* Ti-substituted ZrO2 (monoclinic, P21/c) with a Ti cation fraction of 6.25%, -2% biaxial strain relative to the polar phase's (111) plane, lowest-energy orientation for this phase, one Zr30Ti2O64 SQS cell: HSE06 on r2SCAN+rVV10 geometries (remark: not checked against measurements; the monoclinic phase is strongly distorted) energy relative to the polar Pca21 film -35.3 meV per formula unit
* unsupported 14-cation-layer slab model of the (01-12) surface of α-Ga2O3 (corundum, R-3c), clean slab, indexed to a 5.0 × 5.0 × 13.4 Å bulk cell: r2SCAN+rVV10 (remark: the same calculation in HSE06 missed its lab check; the k-mesh can miss a band edge) ionisation energy (from the bulk band edge, mean of both faces) 7.32 eV
* CCCHCO adsorbed on the Si-terminated CoSi2(111) surface: RPBE//rev-vdW-DF2 (remark: the same calculation in rev-vdW-DF2 missed its lab check) formation energy (against CH4(g), H2O(g) and H2(g)) 7.92 eV
* γ-InSe (space group R3m), interstitial Ru: r2SCAN+rVV10 with HSE06 band edges (remark: a lower state may be missing; less sure for a partly filled d or f shell) transition level above valence band (+1/0) 0.14 eV, transition level below conduction band (+1/0) 1.02 eV
* Be2 Nb3 (space group P4/mbm): DFT-r2SCAN (remark: not checked against measurements) squared Drude plasma energy (along a) 16.3 eV², squared Drude plasma energy (along c) 27.5 eV²
* gas-phase EI fragmentation pathway WSF2 + e⁻ → WF2 + S⁺ + 2e⁻: r2SCAN-D4//ωB97X-D3(BJ) (remark: not checked against measurements; a ground state's spin is unsure) thermochemical threshold energy at 0 K 16.25 eV
* reaction Mo((CH3)3CNH)((CH3)3CN)(NH2)* + H* → Mo((CH3)3CN)(NH2)* + (CH3)3CNH2* on Mo/N-terminated β-Mo2N(001): harmonic transition-state theory on optB88-vdW//rev-vdW-DF2 (remark: the same calculation in rev-vdW-DF2 missed its lab check on barriers; the program warned about an electronic state; the saddle is only one stage's, and another may be higher; DFT didn't follow the whole path) log10 of the forward rate constant in s⁻¹ (200 °C, per site at unit coverages) -9.0, log10 of the forward rate constant in s⁻¹ (300 °C, per site at unit coverages) -5.1, log10 of the forward rate constant in s⁻¹ (400 °C, per site at unit coverages) -2.3, log10 of the backward rate constant in s⁻¹ (300 °C, per site at unit coverages) -4.0
* amorphous InGaZnO_x (In/Ga/Zn molar ratio 2/1/1), Zn atom (bonded to 4 O at 1.96 to 2.06 Å), pristine, quenched model 5: HSE06 on r2SCAN geometries (remark: such values missed their lab check; a learned potential made the glass) quadrupole coupling C_Q of ⁶⁷Zn -12.8 MHz